{"compound": "B₄N₃P", "space_group": "R3̄m", "system": "+4.5% shear strain between [1-100] and [11-20]", "method": "GFN1-xTB (tight binding)", "elastic strain energy [meV per atom]": 11.20, "shear stress [GPa]": 7.306}
{"compound": "Zr₃Si₃N₈", "space_group": "P6̄", "system": "on the lattice of Ge3Si3N8", "method": "GGA-PBE", "theoretical direct band gap [eV]": 1.125}